Simulation summary

1. an O vacancy with added N near the interface of SiO2 on Si(001) (model 2), 0.8 Å into the Si from interface 1: DFT-r2SCAN (remark: one site in one model; shallow levels aren't counted; includes a wider rearrangement of the stack; its depth differs with its charge) equilibrium trap charge state with EF at Ev of Si 1 e, q at EF = E_CBM of Si 0.00 e